With r2SCAN+U, we obtain for monoclinic SnMn$_{3}$Li$_{4}$O$_{8}$ (C2/m) a theoretical band-gap energy of 0.81 eV.

Calculations on monoclinic SnKCsSe$_{2}$S (C2/m) with r2SCAN+rVV10 yield a theoretical band-gap energy of 2.27 eV.